First-principles data

When an O atom (of a hydroxyl; neighbours In at 2.09 Å (which has 5 O), Zn at 2.09 Å (4 O), In at 2.27 Å (6 O); H at 1.001 Å; 1.0 Å from the defect) at interstitial H (charge +1; as a hydroxyl; nearest metals In at 2.4 Å, In at 2.7 Å, Zn at 2.8 Å, Ga at 2.8 Å and In at 2.9 Å) in amorphous form of InGaZnO4 (spectrum broadened by 1 eV, photon energies calibrated using the experimental ZnO peak) is calculated with LAK with a full core hole on r2SCAN geometries (remark: such values missed their lab check; a learned potential made the glass), the O K-edge XANES onset energy at σ = 0.25 Mb is 533.46 eV, the center of mass of the O K-edge XAS spectrum between 528 and 548 eV is 539.50 eV, the oxygen K-edge absorption peak energy (1st of 4 peaks) is 537.3 eV, the energy of the 2nd of 4 maxima in the oxygen K-edge X-ray absorption spectrum is 538.7 eV, the O K-edge XANES peak position (peak 3 of 4) is 542.5 eV and the energy of the 4th of 4 peaks in the oxygen K-edge X-ray absorption spectrum is 546.5 eV.